{"compound": "Ge5As", "space_group": "C2/m", "method": "GGA-PBEsol", "electronic density of states near the Fermi level (within about 0.4 eV) [states/eV per atom]": 0.462}
{"compound": "Pd2AgCu5", "space_group": "I4/mmm", "system": "neutral Ag vacancy, 32-atom cell", "method": "GGA-PBEsol", "electronic density of states near the Fermi level (within about 0.4 eV) [states/eV per atom]": 0.389}
{"compound": "AgCu2GaS4", "space_group": "I-42m", "system": "substitutional Sn on the Ga site (Sn_Ga), site fraction 1/4", "method": "GGA-PBEsol", "electronic density of states near the Fermi level (within about 0.4 eV) [states/eV per atom]": 0.568}
{"compound": "Zr6FeSb2", "space_group": "P-62m", "system": "substitutional Ti on the Zr site (Ti_Zr) (13-fold site), Ti doping level: 8.33%", "method": "HSE12s", "remark": "doubtful: the cells may differ in a second way, such as a distortion that only some of them made, so their differences needn't come from the stated change", "electronic density of states near the Fermi level (within about 0.4 eV) [states/eV per atom]": 0.573}
{"compound": "keithconnite (Pd20Te7)", "system": "substitutional Pt on the Pd site (Pt_Pd) (site 3 of 4), site fraction 1/20", "method": "r²SCAN", "electronic density of states near the Fermi level (within about 0.4 eV) [states/eV per atom]": 0.431}
{"compound": "LaPtAs", "space_group": "P-6m2", "system": "substitutional Ba on the La site (Ba_La), site fraction 1/12", "method": "MS-PBEl", "electronic density of states near the Fermi level (within about 0.4 eV) [states/eV per atom]": 0.371}
{"compound": "PdAu2Cu4Sn5", "space_group": "P3m1", "method": "vdW-DF3-opt2", "electronic density of states near the Fermi level (within about 0.4 eV) [states/eV per atom]": 0.414}
{"compound": "SrIr2Ge2", "space_group": "I4/mmm", "system": "substitutional Pt on the Ir site (Pt_Ir), site fraction 1/10", "method": "GGA-PBEsol", "electronic density of states near the Fermi level (within about 0.4 eV) [states/eV per atom]": 0.306}